According to ωB97M-V//ωB97X-D3(BJ), gaseous GaMe(iPr-amd) (name: (N,N'-diisopropylacetamidinato)(methyl)gallium) (remark: not checked against measurements) has an EA_adiab of 0.90 eV.
According to ωB97M-V//ωB97X-D3(BJ), gaseous MoF4(hmds) (name: (bis(trimethylsilyl)amido)tetrafluoromolybdenum) (remark: not checked against measurements) has an EA_adiab of 2.82 eV.
At the ωB97M-V//ωB97X-D3(BJ) level, gaseous Hf(NMe2)2(SMe) (name: bis(dimethylamido)(methanethiolato)hafnium) (remark: not checked against measurements) shows an EA_adiab of 0.30 eV.
According to CCSD(T)//ωB97X-D3(BJ), gaseous Mo(CO) (name: carbonylmolybdenum) (remark: a ground state's spin is unsure) has an EA_adiab of 1.03 eV.
According to B2GP-PLYP-D3(BJ)//ωB97X-D3(BJ), gaseous S(NEtMe)2 (name: bis(ethylmethylamido)sulfur) (remark: not checked against measurements; the ion is at best metastable) has an adiabatic electron affinity EA_ad (anion fragments into a weakly bound complex) of -0.46 eV and an anion VDE (anion is a weakly bound complex of fragments) of 1.87 eV.
At the ωB97M-V//ωB97X-D3(BJ) level, gaseous AsMe(NEtMe) (name: (ethylmethylamido)(methyl)arsenic) (remark: not checked against measurements) shows an EA_adiab of 0.70 eV.
At the CCSD(T)//ωB97X-D3(BJ) level, gaseous Ti(O)H2 (name: dihydridooxotitanium) shows an EA_adiab of 1.64 eV.
According to PBE0-D3(BJ)//ωB97X-D3(BJ), gaseous WI6 (name: tungsten hexaiodide) (remark: not checked against measurements; the neutral has a lower form; this method's vertical and adiabatic electronic energies are in an impossible order, so at least one is poor) has an EA_adiab of 4.14 eV.
According to B2GP-PLYP-D3(BJ)//ωB97X-D3(BJ), gaseous AuBr (name: gold monobromide) (remark: this method's mean absolute error is over its lab check's limit) has an EA_adiab of 2.12 eV.
At the PBE0-D3(BJ)//ωB97X-D3(BJ) level, gaseous NiO (name: nickel monoxide) (remark: a ground state's spin is unsure) shows an EA_adiab of 1.46 eV.
At the B2GP-PLYP-D3(BJ)//ωB97X-D3(BJ) level, gaseous Fe(acac)2 (name: bis(acetylacetonato)iron) (remark: this method's mean absolute error is over its lab check's limit) shows an EA_adiab of -0.06 eV.
At the r²SCAN-D4//ωB97X-D3(BJ) level, gaseous TaF5(NCMe) (name: (acetonitrile)pentafluorotantalum) (remark: not checked against measurements; the ion may have a lower form) shows an EA_adiab of 1.32 eV.
According to PBE0-D3(BJ)//ωB97X-D3(BJ), gaseous CoH(iPr-amd) (name: (N,N'-diisopropylacetamidinato)hydridocobalt) (remark: not checked against measurements) has an EA_adiab of 0.56 eV and a vertical detachment energy of the anion of 0.90 eV.
According to PBE0-D3(BJ)//ωB97X-D3(BJ), gaseous IrCp(NCMe) (name: (acetonitrile)(cyclopentadienyl)iridium) (remark: not checked against measurements; the ion may have a lower form) has an EA_adiab of 0.55 eV.
At the r²SCAN-D4//ωB97X-D3(BJ) level, gaseous Mo(MeCp)(CO) (name: carbonyl(methylcyclopentadienyl)molybdenum) (remark: a ground state's spin is unsure) shows an EA_adiab of 0.88 eV.
At the r²SCAN-D4//ωB97X-D3(BJ) level, gaseous SnF4(C2H4) (name: (ethylene)tetrafluorotin) (remark: not checked against measurements; another form is lower in this method) shows an adiabatic electron affinity EA_ad (anion fragments into a weakly bound complex) of 2.24 eV and an anion VDE (anion is a weakly bound complex of fragments) of 3.83 eV.
According to PBE0-D3(BJ)//ωB97X-D3(BJ), gaseous Ni(CO)3(PMe3) (name: tricarbonyl(trimethylphosphine)nickel) (remark: not checked against measurements; the double hybrid and the other functionals disagree; the ion is at best metastable; a dipole-bound anion wouldn't show in this basis) has an adiabatic electron affinity EA_ad (anion fragments into a weakly bound complex) of 0.07 eV.
According to ωB97M-V//ωB97X-D3(BJ), gaseous VH(OEt)2 (name: diethoxohydridovanadium) (remark: not checked against measurements) has an EA_adiab of 0.79 eV.
According to CCSD(T)//ωB97X-D3(BJ), gaseous B(NH3) (name: ammineboron) (remark: not checked against measurements; the neutral has a lower form; this method's vertical and adiabatic electronic energies are in an impossible order, so at least one is poor) has an adiabatic electron affinity EA_ad (anion fragments into a weakly bound complex) of 3.66 eV.
According to ωB97M-V//ωB97X-D3(BJ), gaseous As(NH2)(OtBu)2 (name: aminobis(tert-butoxy)arsine) (remark: not checked against measurements; the ion is at best metastable) has an EA_adiab of -0.16 eV and a vertical detachment energy of the anion of 1.76 eV.
At the r²SCAN-D4//ωB97X-D3(BJ) level, gaseous TaS (name: tantalum monosulfide) (remark: not checked against measurements; includes a large, rough spin-orbit shift; a ground state's spin is unsure; this method's vertical and adiabatic electronic energies are in an impossible order, so at least one is poor) shows an EA_adiab of 1.37 eV.
According to r²SCAN-D4//ωB97X-D3(BJ), gaseous Zr(OMe)4(SMe2) (name: (dimethyl sulfide)tetramethoxozirconium) (remark: not checked against measurements; more diffuse functions might bind the anion more; the ion is at best metastable) has an EA_adiab of -0.37 eV and a vertical detachment energy of the anion of 0.34 eV.
At the PBE0-D3(BJ)//ωB97X-D3(BJ) level, gaseous TiF4(NCMe) (name: (acetonitrile)tetrafluorotitanium) (remark: not checked against measurements; the ion may have a lower form) shows an adiabatic electron affinity EA_ad (anion fragments into a weakly bound complex) of 1.59 eV.
According to CCSD(T)//ωB97X-D3(BJ), gaseous NiCl2(NCMe) (name: (acetonitrile)dichloronickel) (remark: not checked against measurements; the ion may have a lower form) has an adiabatic electron affinity EA_ad (anion fragments into a weakly bound complex) of 2.56 eV.